FeY2B6 in Pbam, No. 55; r2SCAN meta-GGA; B–B nearest-neighbor distance: 1.69 Å; minimum iron–boron bond distance d_min: 2.28 Å; minimum yttrium–boron bond distance d_min: 2.56 Å